At the PBEsol level, W₃MoGeSi₇ (Imm2, no. 44) (under biaxial strain of +1.2% in the (001) plane) shows a unit cell dimension a of 4.606 Å, a lattice constant b of 9.213 Å, a cell parameter along the c axis of 7.834 Å, a mass per unit volume of 9.159 g/cm³, a mean nearest-neighbor separation of 2.584 Å and a smallest first-neighbour distance of tungsten of 2.607 Å.

According to PBEsol, Hg₂Zn₅S₆Te (R3m, no. 160) (under biaxial strain of +1% in the (0001) plane) has a unit cell dimension a of 3.987 Å, a cell parameter along the c axis of 68.10 Å, a mass per unit volume of 5.569 g/cm³, a mean nearest-neighbor separation of 2.383 Å, a smallest first-neighbour distance of zinc of 2.290 Å and a longest Zn bond length in the first coordination shell of 2.624 Å.